Crystal & Symmetry & Functional & Heat of formation [eV/atom] \\
\hline
LaRh2GeN & Cmcm & DFT-r2SCAN & -0.84 \\
AgV4S8 & Pm & r²SCAN+rVV10 & -0.97 \\
C$_{13}$H$_{8}$AgF$_{3}$N$_{2}$O$_{3}$S$_{2}$ & #2 & r²SCAN+rVV10 & -0.36 \\
Pd7AlGe2 & I4/mmm & DFT-r2SCAN & -0.55 \\
LiZr$_{2}$Te$_{4}$ & #12 & r²SCAN+rVV10 & -1.11 \\
KMnInBr$_{4}$ & #11 & r²SCAN+U+rVV10 & -1.27 \\
C$_{12}$H$_{4}$Cl$_{3}$O$_{5}$S$_{5}$ & #2 & r²SCAN+rVV10 & -0.18 \\
K$_{4}$CdPd$_{3}$O$_{8}$ & #12 & DFT-r2SCAN & -1.07 \\
BaSrCd2F8 & I-4 & DFT-r2SCAN & -3.31 \\
Pt$_{6}$Cu$_{5}$Al & #65 & DFT-r2SCAN & -0.38 \\
La4In5Ge2 & P2/m & DFT-r2SCAN & -0.69 \\
CaLaCuS$_{3}$ & #62 & DFT-r2SCAN & -1.93 \\
Mg2RuB6 & Pbam & DFT-r2SCAN & -0.27 \\
Rb$_{3}$(O$_{2}$)F$_{5}$ & #9 & DFT-r2SCAN & -1.76 \\
Cs$_{4}$EuMg$_{3}$F$_{12}$ & #166 & DFT-r2SCAN & -3.54 \\
Tm$_{5}$Si$_{2}$Sb$_{2}$ & #64 & DFT-r2SCAN & -1.05 \\
SrAg2TeO6 & P21/c & DFT-r2SCAN & -1.16 \\
KPuTe4 & P4/nbm & r²SCAN+rVV10 & -1.00 \\
Sr4Pd2In3 & C2/m & DFT-r2SCAN & -0.57 \\
Li$_{2}$MnUCl$_{8}$ & #10 & r²SCAN+U+rVV10 & -1.93 \\
SrIrPtGa$_{2}$ & #129 & DFT-r2SCAN & -0.81 \\
K$_{2}$SnF$_{6}$·H$_{2}$O & #70 & DFT-r2SCAN & -2.46 \\
Li$_{2}$Mg$_{3}$Pt$_{2}$Ga & #115 & DFT-r2SCAN & -0.69 \\
Cs$_{2}$PdBr$_{2}$F$_{4}$ & #139 & r²SCAN+rVV10 & -1.96 \\
AgCO$_{2}$N$_{6}$ & #13 & DFT-r2SCAN & 0.35 \\
ordered In$_{0.5}$Ga$_{0.5}$AlS$_{3}$ & #15 & DFT-r2SCAN & -0.93 \\
NbFe$_{2}$Pt$_{3}$ & #123 & DFT-r2SCAN & -0.46 \\
CaH$_{3}$SBr$_{3}$ & #8 & r²SCAN+rVV10 & -1.01 \\
MgMn$_{4}$S$_{8}$ & #216 & DFT-r2SCAN & -0.92 \\
GaAl$_{2}$ & #62 & DFT-r2SCAN & 0.07 \\
NiCr$_{2}$O$_{6}$ & #2 & r²SCAN+U & -1.63 \\
PtAu(SO$_{4}$)$_{2}$ & #12 & DFT-r2SCAN & -0.87 \\